Computed values

With r²SCAN, with faces that a learned potential relaxed and DFT didn't, we obtain for NbCo6Sn3 in P63/m an energy of formation of a 5 nm nanocrystal based on surface slabs optimised with an ML potential instead of DFT of 0.334 eV per atom.

With r²SCAN, with faces that a learned potential relaxed and DFT didn't, we obtain for calcium copper titanate in Im-3 an energy of formation of a 5 nm nanocrystal based on surface slabs optimised with an ML potential instead of DFT of -2.461 eV per atom.